compound & symmetry & case & method & lattice constant a [Å] & lattice constant b [Å] & lattice constant c [Å] & density [g/cm³] & mean distance to the nearest neighbour [Å] & shortest distance from Si to its first shell of neighbours [Å] \\
\hline
BaK$_2$Si$_4$ & #46 & uniaxial [010] strain of +1.6% & PBE & 9.964 & 19.51 & 8.938 & 2.507 & 2.809 & 2.404 \\